Calculated properties

Formula  Space group  Case  Method  Volume [Å³/atom]
RbCuScN$_{2}$  P$\bar{4}$m2, #115  -  PBE  19.2
Ga$_{2}$AlP$_{3}$  P3m1, #156  -  PET-MAD-S 1.6+D3(BJ) (machine-learned potential)  20.0
ScGaAl2N4  Pm  -1.6% biaxial strain in the (001) plane  PET-MAD-S 1.6 (machine-learned potential)  11.4
Sr$_{2}$TiRuO$_{6}$  P4/mbm, #127  under biaxial strain of -1% in the (001) plane  SevenNet-l3i5 (machine-learned potential)  12.2
SnSi5  I-4m2  -  LDA  21.5
NaCrN$_{2}$  I$\bar{4}$2d, #122  under biaxial strain of +1.6% in the (001) plane  SevenNet-l3i5 (machine-learned potential)  13.7
InGa$_{2}$Sb$_{3}$  P3m1, #156  P = 1.5 GPa  PET-MAD-S 1.6 (machine-learned potential)  30.0
MoSSe  P$\bar{6}$m2, #187  -  LDA  18.2
InAlPAs  P3m1, #156  -  PBE  24.9
Pt$_{4}$Au$_{3}$Ag$_{2}$Sn$_{3}$  P$\bar{3}$m1, #164  P = 9 GPa  r2SCAN  16.9
HfV$_{2}$O$_{6}$  C222, #21  under biaxial strain of -3% in the (100) plane  SevenNet-l3i5 (machine-learned potential)  20.8
CuSnO$_{2}$  P4mm, #99  -  PBE+D3(BJ)  15.3